Crystal  Symmetry  System  Theory  Remark  Result
Ti4RhC2Se  P-6m2, no. 187  -  r²SCAN  -  mean Bader basin volume (Ti) 8.9 Å³; mean Bader basin volume (Rh) 21.6 Å³; mean Bader basin volume (C) 13.3 Å³; mean Bader basin volume (Se) 20.2 Å³
Y2RhGe  P21/m, no. 11  -  r²SCAN  -  absorption of a small sphere in water (400 to 700 nm) 19 μm²/μm³; absorption of a small sphere in water (700 to 1350 nm) 5.9 μm²/μm³
LaYSb  P4/nmm, no. 129  -  r2SCAN+rVV10  -  resistivity times mean free path along worst axis 78.4 ×10⁻¹⁶ Ω m²; spin polarisation of current 8 %
Li2Ni12P7  P-6, no. 174  -  r²SCAN  -  mean Bader basin volume (Li) 3.4 Å³; mean Bader basin volume (Ni) 10.7 Å³; mean Bader basin volume (P) 15.4 Å³
Y2Au3Al5  Ibam  -  r²SCAN  -  energy of formation -0.73 eV/atom
Ba2Gd(BO3)2Cl  P21/m, no. 11  -  r²SCAN  -  net moment 0.00 μB/atom
AuGe2  Pnnm, no. 58  -  r²SCAN  -  calculated band gap with spin-orbit coupling 0.00 eV
CsTbCdCl6  P312  -  HSE06  4f levels left out  calculated band gap 5.66 eV
Ba2Pd4CuSb3  P-4m2, no. 115  -  r²SCAN  -  mean Bader charge (Ba) 1.29 e; mean Bader charge (Pd) -0.60 e; mean Bader charge (Cu) 0.04 e; mean Bader charge (Sb) -0.08 e
Sc5Al2Bi  I4/mcm, no. 140  -  r²SCAN  -  bulk modulus 69 GPa
NiZn2In  Cmcm, no. 63  -  r²SCAN  -  mean Bader charge (Ni) -0.57 e; mean Bader charge (Zn) 0.11 e; mean Bader charge (In) 0.35 e
BaPd3S4  Pm-3n, no. 223  -  r²SCAN  -  mean Bader basin volume (Ba) 21.1 Å³; mean Bader basin volume (Pd) 19.4 Å³; mean Bader basin volume (S) 20.5 Å³
Ca2AuGa12  P4/mmm  -  r²SCAN  -  mean interband ε2 from 800 to 2500 nm 38
Hf2ZrSi  Cmcm, no. 63  -  r²SCAN  -  unscreened plasma energy of free electrons 3.40 eV; least unscreened plasma energy over polarisations 2.09 eV; lowest plasmon 17.45 eV; plasmonic quality −ε1/ε2 at 633 nm 0.07; sunlight absorbed by an opaque piece 45 %; daylight through a 10 nm film 25 %
CsPaV2O7  P4/mmm, no. 123  -  r²SCAN  -  energy above hull 89 meV/atom; cohesive energy 6.21 eV/atom; density 6.30 g/cm³; formation energy with spin-orbit coupling -2.921 eV/atom
CaMn2Bi2  P21/m, no. 11  -  r²SCAN  -  mean Bader basin volume (Ca) 15.5 Å³; mean Bader basin volume (Mn) 16.4 Å³; mean Bader basin volume (Bi) 42.0 Å³
CaRuAs2  P4/nmm, no. 129  -  r²SCAN  -  states at the Fermi level per eV per atom of its element (Ca 3d) 0.18; states at the Fermi level per eV per atom of its element (Ru 4d) 0.78; states at the Fermi level per eV per atom of its element (As 4s) 0.009; states at the Fermi level per eV per atom of its element (As 4p) 0.23
MgZr2Zn2  Cmmm, no. 65  -  r²SCAN  -  states at the Fermi level 0.72 per eV per atom
Mg2Rh6N  Fm-3m, no. 225  -  r²SCAN  -  states at the Fermi level per eV per atom of its element (Rh 4d) 0.80; states at the Fermi level per eV per atom of its element (N 2p) 0.17
BaAgZnSn2  I-4m2  119Sn Mössbauer spectrum  r²SCAN  -  isomer shift against CaSnO3 or SnO2 (Sn) 1.97 mm/s; quadrupole splitting (Sn) -0.75 mm/s; field gradient Vzz (Sn) 8.76 ×10²¹ V/m²; field gradient's asymmetry (Sn) 0.47
C13H19N5O3  P-1, no. 2  -  r2SCAN+rVV10  -  nearest neighbours (H–N) 1.03 Å; nearest neighbours (C–H) 1.08 Å; nearest neighbours (C–O) 1.22 Å; nearest neighbours (C–N) 1.31 Å
Cu3Ru4O12  Im-3  -  r²SCAN  -  site moments (Cu) -0.33 μB; site moments (Ru) 1.13 μB; site moments (O) 0.16 μB
ZrFe2B2  I4/mmm  -  r²SCAN  -  log moment slope with log volume 1.19; hydrostatic bulk modulus 221 GPa
Sc2CuZn  Fm-3m  -  r²SCAN  -  colour CIELAB (L*) 69; colour CIELAB (a*) 5; colour CIELAB (b*) 0.00; colour CIELAB (C*) 5
Y2PS  P4/mmm, no. 123  -  r²SCAN  -  states at the Fermi level per eV per atom of its element (Y 4d) 0.46; states at the Fermi level per eV per atom of its element (P 3p) 0.084; states at the Fermi level per eV per atom of its element (S 3p) 0.058
TlAgZn2Cl6  C2/c  -  r2SCAN+rVV10  -  electrons per atom (filled shells, Tl 6s) 2.0; band centre from the valence band top (filled shells, Tl 6s) -3.09 eV; electrons per atom (filled shells, Tl 6p) 0.8; electrons per atom (filled shells, Ag 4d) 9.9; band centre from the valence band top (filled shells, Ag 4d) -1.70 eV; electrons per atom (filled shells, Zn 3d) 10
Ti3FePt12  P4/mmm, no. 123  -  r²SCAN  -  electrons per atom (filled shells, Ti 3d) 2.7; band centre from the Fermi level (filled shells, Ti 3d) -3.30 eV; electrons per atom (filled shells, Fe 3d) 6.3; band centre from the Fermi level (filled shells, Fe 3d) -4.42 eV; electrons per atom (filled shells, Pt 5d) 9.0; band centre from the Fermi level (filled shells, Pt 5d) -3.93 eV
YAlB4  Cmmm  -  r²SCAN  -  unscreened plasma energy of free electrons 4.30 eV; least unscreened plasma energy over polarisations 3.08 eV; lowest plasmon 18.95 eV; sunlight absorbed by an opaque piece 46 %; daylight through a 10 nm film 39 %; width of hyperbolic range 0.00 eV
YFeGe2  P21/m, no. 11  -  r²SCAN  metallic, and in good metals electrons carry most of the heat  bulk over shear modulus 2.33; longitudinal sound speed 4.72 km/s; transverse sound speed 2.47 km/s; mean sound speed 2.76 km/s; Debye temperature 312 K; minimum lattice thermal conductivity 0.77 W/(m K)
Zr3Tc2Au  P4/mmm, no. 123  -  r²SCAN  -  resistivity times mean free path along worst axis 12.7 ×10⁻¹⁶ Ω m²
La2Au2As3  C2/m, no. 12  -  HSE06  -  calculated band gap 0.00 eV
BaLaCuSe3  Cmcm  -  r2SCAN+rVV10  -  mean Bader charge (Ba) 1.46 e; mean Bader charge (La) 1.81 e; mean Bader charge (Cu) 0.29 e; mean Bader charge (Se) -1.19 e